First-principles data

Formula & Space group & Theory & Energy of mixing from CaTi2O4 and MgTi2O4 in the Cmcm structure [meV/atom] \\
\hline
orthorhombic CaMgTi$_4$O$_8$ & Amm2, no. 38 & HSE & 0.970 \\